DFT results

According to rev-vdW-DF2//PBE0-D3(BJ), the gas-phase reaction Mo(CH2CHCHCH2)3 → Mo(CH2CHCHCH2)2 + CH2CHCHCH2 (remark: not checked against measurements; a ground state's spin is unsure) has a molar enthalpy of reaction at 298 K of 182.9 kJ mol⁻¹. According to PBE0-D3(BJ), the gas-phase reaction HfI4 → HfI3 + I (remark: not checked against measurements) has a molar enthalpy of reaction at 298 K of 352.7 kJ mol⁻¹ and a ΔS$_{reaction}$ (T = 298 K, P = 1 bar) of 150 J/(mol K). According to CCSD(T)//PBE0-D3(BJ), the gas-phase reaction Y(NEtMe)3 → YH(NEtMe)2 + MeN=CHMe (remark: not checked against measurements) has a reaction enthalpy change, ΔH$_{rxn}$ (298 K) of 175.7 kJ mol⁻¹. According to PW6B95-D3(BJ)//ωB97X-D3(BJ), the addition reaction MoOF$_{4}$ + SiH$_{4}$ → MoH(SiH$_{3}$O)F$_{4}$ in the gas phase (remark: not checked against measurements) has an enthalpy change from reactants to products at 298 K of 38.8 kJ mol⁻¹.